Computed values

Task: estimate the r2SCAN+D3(BJ) result for Rb3CsTeHI in Imm2, no. 44 (remark: doubtful: it includes the strain energy of another functional's geometry).
Answer: ΔE_mix vs. I4mm Cs4TeHI and I4mm Rb4TeHI 21.26 meV/atom